PtSSe in C2/m, sheet, 1 layer | rVV10 | ΔE<sub>f</sub>: -0.3 eV per atom
YSc2In3Te6 in C2/m, Sb substituting for Te (site 1 of 2), 1 in 18 | SG4 | substitutional energy: 0.8 eV
(001)-oriented pyrite-type N<sub>2</sub>Si surface, film thickness 8.9 Å | HSEsol | IP: 6.7 eV
rubidium magnesium cadmium fluoride (Rb<sub>2</sub>MgCdF<sub>6</sub>) in Fm-3m, #225, (110) face, film thickness 11.9 Å | r2SCAN meta-GGA | electron affinity: 3.8 eV
MoPt2-type Pt<sub>2</sub>W, Pt-site Al (Al<sub>Pt</sub>), 1-in-18 replacement | DFT (PBEsol) | lattice parameter along the a axis: 2.749 Å | unit cell dimension b: 3.960 Å | c-axis lattice parameter: 8.249 Å | mean dopant-site bond length (CN = 12): 2.762 Å | volumetric strain based on volume per atom: 0.010 %
barium zirconium titanium nitride (Ba<sub>2</sub>ZrTiN<sub>4</sub>) in P4mm, #99, N-site O (O<sub>N</sub>) (next to 1 Zr), 1-in-16 replacement | WC (remark: doubtful) | total magnetization of the cell: 0.352 μ_B | largest local spin magnetic moment μ<sub>spin</sub>: 0.054 μ_B
(100)-oriented intermetallic PtZn<sub>3</sub> surface in I4/mmm, #139, film thickness 5.6 Å | HSE06 hybrid DFT | theoretical band gap E<sub>g</sub>: 0.0 eV
Cl<sub>10</sub>K<sub>4</sub>OW<sub>2</sub> in Fmmm, #69, Cl-site Se (Se<sub>Cl</sub>) (3-fold site), 1-in-20 replacement | DFT-LDA | electronic density of states near the Fermi level (within about 0.4 eV): 0.550 states/eV per atom
intermetallic Ti<sub>5</sub>In in Amm2, #38 | AM05 | theoretical band gap E<sub>g</sub>: 0.0 eV
rubidium lithium molybdate in P6<sub>3</sub>, #173 | DFT (PBEsol) (remark: doubtful) | m<sub>e</sub>*: 5.07 m0
sodium thallium oxide (NaTlO<sub>2</sub>) in I4<sub>1</sub>/amd, #141 | r2SCAN meta-GGA | lattice parameter along the a axis: 4.805 Å | c-axis lattice parameter: 9.303 Å | mass per unit volume: 8.022 g/cm³ | mean nearest-neighbour distance: 2.213 Å | smallest interatomic separation: 2.147 Å
yttrium zirconium nitride (Y<sub>2</sub>Zr<sub>2</sub>N<sub>3</sub>) in C2/m, #12, (001) face, film thickness 5.5 Å | r2SCAN meta-GGA | workfunction: 3.5 eV